[r²SCAN] intermetallic Mg2NiAg in No. 123: saturation magnetization = 0.045 T, spin polarization of the density of states at the Fermi level = -14 %
[r²SCAN] intermetallic Fe2RhCu in No. 123: saturation magnetization = 1.61 T, spin polarization of the density of states at the Fermi level = -48 %